Calculated properties

Crystal	Symmetry	System	experimental value	Functional	Calculated band gap [eV]
CdGaAsS	R3m	+2% equibiaxial strain in (0001)	-	HSE12	1.54
cubic Laves phase NbCr2	-	under uniaxial strain of +0.8% in the [001] direction	-	r²SCAN	0.00
HfNbSiN	R3m	-	-	HSE	0.00
In5NP4	R3m	-	-	rev-vdW-DF2	0.00
MgZn4S5	R3m	-	-	HSE	3.45
CuAu-ordered copper aluminum diselenide	-	under uniaxial strain of -0.8% in the [110] direction	unstrained CuAlSe2 (chalcopyrite, I-42d): band gap 2.65 eV (110 K, direct)	rVV10	0.76
AuInSe4	C2/m	-	-	MS-B86bl	0.00
Ga5N4As	R3m	-	-	GGA-PBEsol	0.00
Ta2MoSi2	P4/mbm	-	-	HSE	0.00
BaSrCl4	R-3m	-	-	r2SCAN+D3(BJ)-ATM	5.93
Zr2IClBr4	Pm	-	-	OFR2	0.20
PdAuZn	I4mm	+2.25% equibiaxial strain in (001)	-	MS-PBEl	0.00